Relaxed structures from a DFT study of these cases:
- As on Si's site with added H near the interface of HfO2/SiO2 on Si0.75Ge0.25(001) strained to Si
- As on Si's site near the interface of HfO2/SiO2 on Si0.75Ge0.25(001) strained to Si

They can include metastable forms and reference structures, such as a clean host or a free molecule. Learned potentials proposed many of the starting structures, and made any amorphous part.

A periodic cell (AsGe22H5Hf33O130Si99, charge +1, net moment 1 μB), relaxed in r2SCAN:
290
Lattice="10.8885 0 0 0 10.8885 0 1.0626 -0.3853 38.1647" pbc="T T T"
O 2.85 2.779 0.102
O 8.323 8.145 0.15
Si 4.057 3.876 0.208
Si 9.486 9.283 0.185
Si 1.599 1.761 0.316
Si 2.01 7.067 0.274
Si 4.084 9.402 0.26
Si 7.216 6.987 0.389
Si 7.515 1.815 0.465
Si 9.158 3.585 0.465
Ge 2.84 0.066 1.537
Si 0.26 8.153 1.492
Si 8.526 0.068 1.627
Si 5.694 2.791 1.6
Si 3.081 5.521 1.634
Ge 5.598 8.195 1.627
Ge 8.318 5.394 1.73
Ge 0.071 2.768 1.765
Si 4.312 1.387 2.916
Si 9.823 6.8 2.939
Ge 1.568 4.224 2.978
Si 1.531 9.535 2.963
Ge 7.031 9.63 2.952
Si 6.925 4.106 3.131
Si 4.344 6.822 3.103
Si 9.774 1.304 3.17
Ge 2.95 2.749 4.345
Ge 8.417 8.173 4.337
Si 5.622 0.053 4.373
Si 8.35 2.723 4.425
Si 0.207 5.515 4.431
Si 2.923 8.216 4.372
Si 0.273 -0.031 4.468
Si 5.663 5.494 4.514
Si 6.983 1.375 5.748
Si 1.575 6.861 5.744
Si 1.619 1.379 5.788
Si 4.27 4.117 5.771
Si 9.74 4.104 5.768
Si 7.052 6.862 5.817
Si 9.753 9.526 5.761
Si 4.297 9.562 5.772
Ge 8.356 -0.005 7.133
Si 0.234 2.741 7.135
Ge 5.605 2.719 7.146
Si 2.988 0.061 7.18
Ge 2.917 5.49 7.16
Si 8.416 5.492 7.156
Si 5.679 8.227 7.188
Ge 11.079 8.157 7.172
Si 9.767 1.362 8.472
Si 1.544 4.118 8.536
Ge 7.003 4.132 8.505
Si 4.327 6.83 8.539
Ge 1.587 9.573 8.536
Si 4.327 1.366 8.618
Si 9.728 6.804 8.59
Si 7 9.589 8.607
Si 11.028 -0.01 9.907
Ge 8.413 2.725 9.862
Si 2.924 2.776 9.887
Si 5.639 5.466 9.947
Si 8.354 8.179 9.934
Si 5.786 0.152 10.045
Si 11.109 5.464 9.951
Ge 2.994 8.199 9.968
Si 1.532 1.388 11.13
Si 9.71 4.118 11.255
Si 4.208 4.169 11.327
Si 1.575 6.825 11.32
Si 6.976 6.837 11.288
Si 9.707 9.497 11.347
Si 4.418 9.602 11.27
Si 7.261 1.522 11.582
Ge 2.928 0.075 12.498
H 8.056 2.483 12.552
Ge 11.021 2.633 12.553
Ge 8.316 5.458 12.679
Si 2.933 5.551 12.737
Si 11.098 8.156 12.689
As 5.529 2.765 12.794
Ge 5.664 8.189 12.758
Si 8.383 10.757 12.837
Ge 1.522 4.057 13.884
Si 1.629 9.583 13.895
Si 4.183 1.289 14.114
Si 9.761 1.265 14.082
Si 9.717 6.832 14.075
Si 6.965 4.112 14.177
Si 4.22 6.92 14.201
Ge 7.029 9.478 14.367
Si 10.871 5.184 15.238
Si 0.529 0.159 15.339
Si 2.585 2.512 15.272
Si 8.674 2.904 15.322
Si 3.246 8.773 15.376
Si 5.065 10.415 15.417
Si 5.801 5.747 15.48
Si 8.238 7.797 15.655
O 1.543 1.365 15.786
O 9.757 4.071 15.766
O 7.059 6.702 15.903
H 0.751 5.778 16.349
O 3.04 3.318 16.594
O 8.136 2.155 16.665
O 11.175 10.209 16.727
H 5.304 -0.008 16.812
O 2.47 8.639 16.839
O 5.068 5.413 16.891
O 8.894 8.051 17.134
Si 1.264 9.336 17.71
O 6.453 3.548 18.014
Si 2.573 3.365 18.15
Si 7.828 2.699 18.166
O 1.046 3.952 18.242
O 10.01 5.879 18.158
Si 5.293 4.641 18.293
Si 9.777 7.467 18.382
O 11.216 8.208 18.389
O 9.206 3.441 18.638
O 2.67 1.875 18.738
O 3.81 4.199 18.815
Si 10.479 4.463 18.823
O 1.947 10.244 18.855
O 7.401 1.498 19.131
O 5.942 5.56 19.454
Si 2.055 0.741 19.7
O 8.989 7.716 19.798
O 11.443 1.267 20.055
O 6.65 10.058 20.142
Si 7.511 0.535 20.416
O 10.705 4.714 20.387
O 9.112 0.258 20.575
O 2.922 0.558 21.041
Si 6.379 5.177 20.973
Si 10.37 1.022 21.216
O 7.821 4.514 21.232
Si 9.186 7.979 21.395
Hf 5.986 8.792 21.483
O 5.274 4.144 21.595
O 6.378 6.652 21.669
O 10.362 8.941 21.731
O 7.067 1.195 21.812
O 3.241 5.742 21.821
Hf 9.699 4.449 22.006
O 4.134 8.216 22.032
O 10.013 2.405 22.059
O 9.31 6.568 22.245
O 7.849 8.565 22.22
O 2.844 3.125 22.325
O 1.537 7.681 22.308
Si 3.878 4.351 22.353
O 11.015 0.264 22.497
Si 3.001 7.171 22.527
O 5.373 10.271 22.74
Hf 3.141 1.02 22.957
O 11.282 4.802 23.305
Hf 0.68 9.219 23.282
O 2.569 9.94 23.448
Hf 7.57 6.631 23.5
Hf 6.567 0.837 23.703
O 4.894 1.95 23.748
O 1.575 1.798 23.889
O 3.828 4.588 24.009
O 6.459 4.999 23.975
Hf 10.421 1.523 24.121
O 8.848 4.851 24.11
O 8.395 1.971 24.166
O 3.335 7.195 24.202
O 5.867 7.608 24.195
Hf 1.834 3.813 24.332
Hf 4.422 9.182 24.289
O 11.451 7.813 24.817
Hf 10.42 6.019 24.895
O 8.722 7.442 24.949
O 10.624 10.585 24.893
Hf 5.027 5.912 25.14
O 6.206 10.134 25.053
O 3.702 0.325 25.212
Hf 7.489 3.595 25.171
O 10.987 3.061 25.415
O 1.369 5.466 25.626
O 6.57 1.658 25.71
Hf 4.531 2.188 25.883
O 2.704 2.996 26.056
O 5.575 4 26.086
Hf 2.143 7.303 26.167
O 3.703 8.759 26.189
O 6.689 6.257 26.477
O 3.748 6.011 26.665
O 8.589 9.756 26.682
O 9.779 5.979 26.768
Hf 6.805 -0.262 26.919
Hf 8.286 7.573 26.943
Hf 10.508 10.405 26.946
O 1.442 0.762 27.007
O 1.267 9.105 27.025
O 7.984 3.742 27.064
Hf 3.006 10.461 27.059
O 9.911 1.439 27.187
Hf 0.926 2.701 27.312
O 4.677 0.873 27.51
O 6.485 8.795 27.714
Hf 6.497 4.902 28.047
O 1.928 6.885 28.227
O 9.961 7.93 28.178
O 7.255 1.115 28.351
O 10.378 3.897 28.36
Hf 8.864 2.48 28.531
O 2.23 3.774 28.476
O 4.892 3.648 28.606
Hf 3.365 5.457 28.646
O 8.011 6.157 28.705
Hf 9.943 5.84 28.905
O 5.211 6.37 29.005
O 2.757 9.702 29.02
O 10.607 10.319 29.032
Hf 0.822 8.498 29.131
Hf 5.586 1.864 29.356
O 0.913 1.851 29.506
Hf 5.757 8.308 29.544
O 7.285 3.454 29.558
O 5.395 10.46 29.81
O 3.719 1.488 30.057
O 11.054 6.925 30.274
O 9.263 1.865 30.431
Hf 2.347 2.951 30.354
O 2.893 5.098 30.537
O 7.374 8.189 30.524
Hf 10.887 0.475 30.738
Hf 3.593 10.342 30.67
O 9.524 4.65 30.893
O 4.391 8.449 31.045
O 0.914 9.348 31.041
O 5.843 2.485 31.393
Hf 7.917 3.227 31.543
O 1.937 0.842 31.761
O 1.045 3.674 31.808
Si 10.566 4.489 32.107
Si 7.699 8.393 32.092
O 3.492 3.366 32.227
O 7.065 4.913 32.227
Hf 11.151 7.852 32.285
O 9.87 0.078 32.434
O 2.38 7.198 32.416
O 9.159 7.834 32.369
O 7.446 9.941 32.465
Hf 2.501 5.17 32.605
Si 4.822 2.586 32.664
O 7.797 1.697 32.795
O 11.221 5.798 32.778
O 6.487 7.578 32.909
O 3.207 9.824 32.857
Si 8.396 0.233 33.071
Si 2.742 0.461 33.143
O 4.253 1.108 33.056
O 4.712 5.927 33.095
Hf 4.045 7.937 33.105
O 9.747 3.571 33.211
Si 6.362 5.925 33.236
O 5.433 3.311 33.997
O 11.199 8.705 34.084
O 1.919 0.768 34.466
O 2.422 5.172 34.575
O 8.252 0.047 34.699
O 7.175 5.827 34.654
Si 9.968 3.422 34.864
O 3.408 7.591 34.974
O 11.495 2.875 35.215
O 8.783 2.494 35.423
O 9.629 4.899 35.418
O 9.254 7.458 35.402
O 3.48 2.537 35.493
Si 5.106 2.789 35.517
Si 10.756 8.123 35.508
Si 1.947 1.957 35.573
Si 8.482 6.048 35.598
Si 2.43 6.429 35.584
Si 7.795 1.226 35.698
O 6.184 1.558 35.67
O 11.816 6.964 35.897
O 5.442 3.788 36.774
O 10.81 9.206 36.76
O 1.852 1.273 37.047
O 2.848 5.854 37.061
O 7.872 5.977 37.11
O 8.114 0.759 37.209
H 5.799 9.592 37.221
H 10.741 3.659 37.33
O 4.034 7.915 37.965

A periodic cell (AsGe22H5Hf33O130Si99), relaxed in r2SCAN:
290
Lattice="10.8885 0 0 0 10.8885 0 1.0626 -0.3853 38.1647" pbc="T T T"
O 2.834 2.777 0.066
O 8.305 8.143 0.114
Si 4.041 3.873 0.208
Si 9.471 9.278 0.187
Si 1.589 1.757 0.316
Si 1.993 7.066 0.284
Si 4.064 9.398 0.268
Si 7.2 6.987 0.39
Si 7.497 1.81 0.477
Si 9.137 3.58 0.475
Ge 2.822 0.067 1.53
Si 0.238 8.147 1.486
Si 8.511 0.058 1.621
Si 5.668 2.788 1.59
Si 3.066 5.515 1.626
Ge 5.584 8.188 1.617
Ge 8.298 5.398 1.722
Ge 0.062 2.762 1.753
Si 4.288 1.392 2.921
Si 9.802 6.8 2.949
Ge 1.552 4.22 2.982
Si 1.513 9.531 2.955
Ge 7.016 9.622 2.954
Si 6.903 4.102 3.118
Si 4.329 6.815 3.096
Si 9.76 1.299 3.161
Si 5.612 0.06 4.349
Ge 2.922 2.745 4.346
Ge 8.398 8.17 4.337
Si 8.331 2.718 4.402
Si 0.195 5.515 4.417
Si 2.905 8.21 4.352
Si 0.251 -0.039 4.458
Si 5.643 5.484 4.503
Si 6.976 1.372 5.744
Si 9.716 4.099 5.746
Si 1.559 6.863 5.737
Si 4.283 9.572 5.733
Si 1.576 1.375 5.792
Si 4.253 4.112 5.772
Si 7.036 6.843 5.813
Si 9.737 9.525 5.769
Si 2.965 0.048 7.146
Ge 8.356 0.01 7.139
Ge 5.608 2.721 7.13
Si 11.057 2.732 7.13
Ge 2.897 5.491 7.142
Si 8.407 5.474 7.149
Si 5.657 8.24 7.133
Ge 11.066 8.152 7.163
Si 9.725 1.373 8.545
Si 1.493 4.112 8.493
Ge 6.995 4.127 8.52
Si 4.307 6.876 8.486
Ge 1.567 9.581 8.527
Si 4.284 1.378 8.57
Si 9.712 6.799 8.584
Si 7.005 9.554 8.572
Si 2.885 2.795 9.819
Si 11.051 -0.001 9.92
Si 11.082 5.446 9.935
Si 5.632 5.539 9.851
Ge 2.954 8.184 9.943
Si 8.364 8.181 9.938
Si 5.672 0.044 9.95
Ge 8.331 2.711 9.969
Si 1.578 1.392 11.142
Si 4.212 4.223 11.142
Si 9.72 4.093 11.288
Si 1.567 6.79 11.311
Si 6.984 6.817 11.274
Si 4.382 9.539 11.293
Si 9.752 9.483 11.349
Si 7.084 1.247 11.425
H 5.084 3.319 11.931
Ge 3.001 0.101 12.525
Ge 11.07 2.634 12.558
Ge 8.333 5.448 12.678
Si 2.985 5.515 12.654
Si 11.125 8.135 12.691
Si 8.415 -0.108 12.811
Ge 5.69 8.161 12.755
As 6.385 2.011 13.579
Ge 1.606 4.052 13.863
Si 1.668 9.571 13.884
Si 9.782 1.304 14.085
Si 9.758 6.795 14.099
Si 4.293 1.2 14.221
Si 4.23 6.857 14.164
Si 7.099 4.131 14.28
Ge 7.037 9.483 14.364
Si 0.568 0.163 15.301
Si 2.662 2.502 15.254
Si 11.013 5.205 15.262
Si 8.838 2.996 15.406
Si 3.228 8.665 15.38
Si 5.825 5.745 15.471
Si 5.022 10.255 15.504
Si 8.255 7.8 15.634
O 1.595 1.363 15.746
O 10.01 4.05 15.916
O 7.053 6.73 15.912
H 0.912 5.875 16.321
O 3.056 3.323 16.594
O 8.276 2.19 16.717
O 11.203 10.232 16.707
O 2.415 8.543 16.836
O 5.092 5.402 16.887
H 5.285 10.64 16.922
O 8.895 8.056 17.13
Si 1.265 9.333 17.69
O 6.512 3.562 18.02
Si 2.607 3.368 18.148
Si 7.89 2.723 18.193
O 10.055 5.906 18.159
O 1.093 3.975 18.283
Si 5.332 4.638 18.283
Si 9.773 7.488 18.378
O 11.186 8.269 18.429
O 2.693 1.878 18.74
O 9.241 3.477 18.725
O 3.858 4.182 18.819
Si 10.524 4.498 18.836
O 1.993 10.239 18.819
O 7.436 1.517 19.146
O 5.964 5.565 19.452
Si 2.078 0.727 19.675
O 8.976 7.708 19.803
O 0.571 1.238 20.035
O 6.663 10.067 20.141
Si 7.53 0.541 20.416
O 10.745 4.775 20.404
O 9.126 0.248 20.588
O 2.933 0.547 21.03
Si 6.389 5.18 20.97
Si 10.393 1.016 21.203
O 7.831 4.522 21.247
Si 9.188 7.977 21.393
Hf 5.996 8.793 21.47
O 5.285 4.146 21.593
O 6.382 6.653 21.672
O 10.362 8.94 21.737
O 7.08 1.197 21.813
O 3.249 5.742 21.817
O 10.039 2.406 22.042
Hf 9.718 4.453 21.991
O 4.146 8.216 22.038
O 7.851 8.565 22.221
O 2.853 3.123 22.316
Si 3.886 4.35 22.345
O 9.319 6.572 22.254
O 1.547 7.683 22.303
O 11.041 0.265 22.489
Si 3.01 7.17 22.524
O 5.384 10.267 22.734
Hf 3.149 1.016 22.941
O 11.289 4.8 23.308
Hf 0.689 9.218 23.277
O 2.579 9.939 23.445
Hf 7.576 6.625 23.497
Hf 6.577 0.833 23.697
O 4.901 1.944 23.74
O 1.59 1.798 23.885
O 3.835 4.584 24.003
O 6.466 4.994 23.975
Hf 10.433 1.524 24.107
O 8.856 4.851 24.112
O 8.408 1.971 24.16
O 3.34 7.191 24.2
O 5.873 7.602 24.201
Hf 1.843 3.811 24.329
Hf 4.432 9.178 24.283
O 11.459 7.814 24.813
Hf 10.425 6.02 24.89
O 8.725 7.441 24.948
O 10.629 10.588 24.886
O 6.216 10.13 25.049
Hf 5.033 5.907 25.139
O 3.713 0.32 25.21
Hf 7.5 3.592 25.166
O 10.997 3.054 25.411
O 1.374 5.464 25.625
O 6.579 1.655 25.702
Hf 4.538 2.183 25.874
O 2.713 2.994 26.054
O 5.583 3.995 26.084
Hf 2.15 7.301 26.164
O 3.709 8.756 26.185
O 6.694 6.255 26.477
O 3.754 6.007 26.662
O 8.596 9.755 26.679
O 9.785 5.98 26.765
Hf 6.812 -0.261 26.914
Hf 8.291 7.571 26.941
Hf 10.515 10.405 26.941
O 1.449 0.759 27
O 1.273 9.103 27.021
O 7.991 3.742 27.059
Hf 3.013 10.458 27.056
O 9.918 1.437 27.187
Hf 0.932 2.698 27.31
O 4.686 0.873 27.505
O 6.487 8.798 27.71
Hf 6.503 4.899 28.044
O 1.938 6.888 28.224
O 9.965 7.929 28.175
O 7.26 1.116 28.346
O 10.384 3.897 28.354
Hf 8.87 2.479 28.53
O 2.234 3.774 28.471
O 4.897 3.652 28.605
Hf 3.372 5.454 28.645
O 8.016 6.156 28.702
Hf 9.948 5.837 28.904
O 5.217 6.371 29
O 2.763 9.705 29.018
O 10.612 10.318 29.025
Hf 0.826 8.496 29.129
Hf 5.59 1.864 29.354
O 0.916 1.85 29.497
Hf 5.756 8.31 29.54
O 7.291 3.453 29.554
O 5.402 10.467 29.81
O 3.721 1.491 30.046
O 11.062 6.92 30.266
O 9.27 1.866 30.425
Hf 2.347 2.952 30.351
O 2.896 5.096 30.532
O 7.374 8.189 30.516
Hf 10.89 0.473 30.735
Hf 3.598 10.346 30.67
O 9.527 4.652 30.883
O 4.392 8.453 31.038
O 0.909 9.345 31.037
O 5.841 2.489 31.386
Hf 7.919 3.228 31.544
O 1.937 0.841 31.749
O 1.043 3.671 31.801
Si 10.565 4.488 32.102
Si 7.7 8.388 32.086
O 3.489 3.362 32.22
O 7.061 4.914 32.215
Hf 11.153 7.852 32.29
O 9.87 0.077 32.426
O 2.38 7.196 32.408
O 9.16 7.825 32.353
O 7.451 9.935 32.459
Hf 2.501 5.167 32.608
Si 4.821 2.584 32.66
O 7.793 1.689 32.776
O 11.222 5.796 32.772
O 3.201 9.821 32.849
O 6.486 7.575 32.9
O 4.252 1.1 33.032
Si 8.396 0.23 33.069
Si 2.738 0.46 33.138
O 4.71 5.926 33.085
Hf 4.041 7.935 33.107
O 9.738 3.571 33.199
Si 6.36 5.921 33.231
O 5.43 3.307 33.99
O 11.187 8.709 34.078
O 1.911 0.767 34.454
O 2.425 5.174 34.57
O 7.171 5.822 34.644
O 8.247 0.048 34.693
Si 9.962 3.42 34.861
O 3.402 7.589 34.964
O 11.49 2.872 35.195
O 8.77 2.493 35.401
O 9.624 4.901 35.402
O 9.245 7.457 35.382
O 3.472 2.532 35.466
Si 5.099 2.787 35.517
Si 10.744 8.125 35.508
Si 1.94 1.952 35.571
Si 8.475 6.047 35.599
Si 2.424 6.428 35.589
Si 7.788 1.225 35.7
O 6.176 1.553 35.655
O 11.805 6.959 35.87
O 5.433 3.787 36.764
O 10.805 9.202 36.754
O 1.844 1.265 37.035
O 2.833 5.857 37.059
O 7.862 5.973 37.102
O 8.111 0.762 37.205
H 5.779 9.586 37.227
H 10.699 3.632 37.323
O 4.012 7.915 37.958

A periodic cell (AsGe22H5Hf33O130Si99, charge +2), relaxed in HSE06:
290
Lattice="10.8885 0 0 0 10.8885 0 1.0626 -0.3853 38.1647" pbc="T T T"
O 2.847 2.77 0.139
Si 4.054 3.863 0.224
O 8.316 8.149 0.187
Si 9.485 9.274 0.201
Si 1.6 1.75 0.328
Si 2.005 7.066 0.281
Si 4.074 9.4 0.27
Si 7.211 6.988 0.401
Si 7.505 1.807 0.486
Si 9.141 3.572 0.49
Ge 2.834 0.062 1.54
Si 0.253 8.141 1.495
Si 8.525 0.059 1.629
Si 5.683 2.78 1.612
Si 3.079 5.516 1.628
Ge 5.587 8.185 1.622
Ge 8.308 5.393 1.733
Ge 0.065 2.754 1.762
Si 4.3 1.377 2.93
Si 9.819 6.793 2.949
Ge 1.559 4.221 2.975
Si 1.525 9.525 2.96
Ge 7.021 9.623 2.951
Si 6.92 4.098 3.129
Si 4.339 6.811 3.102
Si 9.768 1.296 3.172
Ge 2.929 2.741 4.333
Ge 8.405 8.166 4.322
Si 5.615 0.043 4.359
Si 8.351 2.723 4.411
Si 0.207 5.511 4.42
Si 2.917 8.206 4.353
Si 0.266 -0.043 4.455
Si 5.657 5.48 4.501
Si 6.977 1.375 5.723
Si 1.572 6.859 5.731
Si 9.745 9.522 5.748
Si 1.591 1.373 5.785
Si 4.26 4.107 5.754
Si 9.742 4.101 5.76
Si 7.049 6.84 5.803
Si 4.288 9.55 5.753
Si 2.966 0.044 7.143
Ge 8.361 0.018 7.097
Si 0.211 2.735 7.14
Ge 5.605 2.714 7.112
Ge 2.919 5.487 7.127
Si 8.419 5.481 7.142
Si 5.663 8.197 7.146
Ge 11.073 8.152 7.141
Si 9.736 1.368 8.502
Si 1.558 4.112 8.509
Ge 6.996 4.121 8.492
Si 4.319 6.819 8.522
Ge 1.567 9.571 8.517
Si 7.013 9.56 8.52
Si 4.292 1.372 8.561
Si 9.729 6.805 8.569
Si 5.67 0.015 9.907
Si 11.032 0.004 9.886
Ge 8.341 2.707 9.913
Si 2.936 2.778 9.871
Si 5.652 5.465 9.912
Si 11.124 5.462 9.9
Ge 2.964 8.175 9.924
Si 8.379 8.223 9.886
Si 1.541 1.392 11.112
Si 9.764 4.069 11.212
Si 6.963 6.9 11.214
Si 4.256 4.161 11.302
Si 1.572 6.807 11.301
Si 4.375 9.54 11.271
Si 9.698 9.552 11.332
Si 7.038 1.284 11.353
Ge 8.61 5.734 12.438
Ge 2.939 0.078 12.464
Ge 11.061 2.64 12.551
Si 11.127 8.204 12.649
As 5.591 2.667 12.745
Si 2.957 5.541 12.715
Si 8.331 -0.06 12.815
Ge 5.676 8.185 12.754
H 7.404 4.887 13.356
Ge 1.547 4.07 13.883
Si 1.649 9.602 13.876
Si 4.198 1.251 14.102
Si 9.766 1.291 14.054
Si 9.814 6.912 14.118
Si 4.211 6.924 14.185
Si 6.775 3.913 14.407
Ge 7.018 9.49 14.365
Si 10.894 5.188 15.236
Si 0.537 0.164 15.305
Si 2.612 2.523 15.257
Si 8.707 2.873 15.366
Si 3.234 8.771 15.374
Si 5.056 10.389 15.431
Si 5.73 5.767 15.524
Si 8.228 7.79 15.636
O 1.554 1.373 15.708
O 9.717 4.114 15.696
O 7.109 6.604 15.732
H 0.747 5.756 16.372
O 3.048 3.308 16.588
O 8.195 2.119 16.699
O 11.175 10.235 16.69
H 5.3 -0.021 16.818
O 2.444 8.648 16.817
O 5.063 5.518 16.962
O 8.838 8.003 17.125
Si 1.247 9.36 17.698
O 6.478 3.586 17.894
Si 7.835 2.724 18.181
Si 2.577 3.36 18.154
O 1.06 3.972 18.233
O 10.037 5.891 18.152
Si 5.314 4.644 18.313
O 11.176 8.238 18.335
Si 9.757 7.467 18.385
O 9.212 3.475 18.611
O 2.648 1.869 18.721
O 3.837 4.171 18.797
Si 10.495 4.481 18.841
O 1.934 10.258 18.833
O 7.354 1.57 19.164
O 5.983 5.514 19.475
Si 2.046 0.744 19.711
O 8.985 7.727 19.79
O 11.437 1.26 20.06
O 6.638 10.089 20.135
Si 7.494 0.561 20.428
O 10.706 4.717 20.394
O 9.099 0.302 20.538
O 2.923 0.568 21.033
Si 6.391 5.176 21.017
Si 10.356 1.034 21.221
O 7.825 4.505 21.258
Si 9.185 7.987 21.395
Hf 5.982 8.813 21.49
O 5.269 4.159 21.615
O 6.388 6.664 21.666
O 10.371 8.936 21.719
O 7.067 1.2 21.828
O 3.24 5.754 21.83
Hf 9.704 4.46 22.035
O 4.139 8.219 21.986
O 10.016 2.418 22.058
O 9.3 6.575 22.231
O 7.854 8.577 22.207
O 2.853 3.139 22.338
O 1.549 7.702 22.303
Si 3.875 4.37 22.374
O 10.974 0.262 22.5
Si 3.012 7.192 22.523
O 5.379 10.274 22.756
Hf 3.142 1.032 22.965
O 11.277 4.81 23.319
Hf 0.685 9.225 23.283
O 2.575 9.953 23.439
Hf 7.574 6.657 23.513
Hf 6.57 0.846 23.724
O 4.889 1.947 23.758
O 1.567 1.808 23.869
O 3.825 4.61 24.02
O 6.467 5.026 23.982
Hf 10.422 1.531 24.133
O 8.851 4.869 24.108
O 8.395 1.988 24.173
O 3.35 7.226 24.193
O 5.87 7.629 24.195
Hf 1.833 3.822 24.35
Hf 4.423 9.206 24.314
O 11.459 7.822 24.815
Hf 10.421 6.031 24.911
O 10.634 10.6 24.902
O 8.732 7.447 24.957
O 6.207 10.154 25.072
O 3.698 0.328 25.219
Hf 7.486 3.612 25.183
Hf 5.034 5.925 25.152
O 10.999 3.062 25.422
O 1.373 5.48 25.627
O 6.57 1.677 25.708
Hf 4.532 2.192 25.89
O 2.704 2.997 26.055
O 5.574 4.011 26.082
Hf 2.147 7.314 26.178
O 3.7 8.773 26.199
O 6.695 6.264 26.483
O 3.749 6.03 26.669
O 8.597 9.765 26.693
O 9.782 5.991 26.779
Hf 6.811 -0.257 26.94
O 1.446 0.769 27.02
Hf 8.294 7.581 26.961
O 1.269 9.113 27.037
Hf 10.516 10.422 26.959
O 7.977 3.751 27.074
Hf 3.004 10.468 27.083
O 9.92 1.453 27.203
Hf 0.926 2.705 27.332
O 4.683 0.882 27.51
O 6.505 8.802 27.731
Hf 6.503 4.915 28.061
O 1.933 6.893 28.23
O 9.965 7.927 28.193
O 7.254 1.131 28.355
O 10.377 3.906 28.369
Hf 8.864 2.491 28.545
O 2.238 3.774 28.484
O 4.905 3.66 28.613
Hf 3.367 5.462 28.653
O 8.014 6.17 28.71
Hf 9.947 5.849 28.919
O 5.209 6.381 29.009
O 2.758 9.711 29.036
O 10.615 10.322 29.035
Hf 0.824 8.504 29.141
Hf 5.59 1.877 29.367
O 0.916 1.86 29.522
O 7.29 3.461 29.573
Hf 5.768 8.317 29.561
O 5.396 10.462 29.802
O 3.729 1.497 30.066
O 11.059 6.929 30.281
O 9.259 1.864 30.434
Hf 2.352 2.958 30.366
O 2.893 5.095 30.538
O 7.379 8.204 30.546
Hf 10.887 0.477 30.747
Hf 3.605 10.353 30.682
O 9.537 4.64 30.921
O 0.899 9.35 31.048
O 4.407 8.467 31.061
O 5.854 2.482 31.408
Hf 7.924 3.229 31.561
O 1.944 0.839 31.766
O 1.062 3.679 31.826
Si 10.582 4.486 32.131
Si 7.712 8.402 32.11
O 3.508 3.378 32.226
O 7.073 4.912 32.253
Hf 11.157 7.853 32.298
O 9.878 0.088 32.443
O 2.397 7.204 32.427
O 9.17 7.842 32.378
O 7.461 9.946 32.489
Hf 2.515 5.179 32.613
Si 4.827 2.588 32.673
O 7.814 1.702 32.811
O 11.239 5.801 32.781
O 6.505 7.583 32.924
O 3.217 9.832 32.864
Si 8.41 0.239 33.087
O 4.25 1.115 33.057
O 4.731 5.943 33.111
Hf 4.058 7.944 33.12
Si 2.744 0.464 33.151
O 9.777 3.573 33.243
Si 6.378 5.933 33.253
O 5.427 3.302 34.013
O 11.201 8.696 34.102
O 1.923 0.774 34.471
O 2.434 5.186 34.582
O 8.268 0.052 34.714
O 7.189 5.836 34.67
Si 9.986 3.419 34.892
O 3.424 7.599 34.988
O 11.51 2.873 35.255
O 8.806 2.486 35.448
O 9.632 4.89 35.449
O 9.272 7.448 35.43
O 3.49 2.519 35.519
Si 5.112 2.775 35.53
Si 10.769 8.118 35.526
Si 1.956 1.946 35.591
Si 8.492 6.045 35.617
Si 2.447 6.438 35.592
Si 7.809 1.227 35.711
O 6.2 1.557 35.678
O 11.838 6.974 35.918
O 5.444 3.764 36.796
O 10.813 9.196 36.783
O 1.866 1.25 37.059
O 2.86 5.859 37.069
O 7.875 5.98 37.125
O 8.111 0.763 37.229
H 5.794 9.59 37.236
H 10.716 3.638 37.351
O 4.011 7.928 37.989
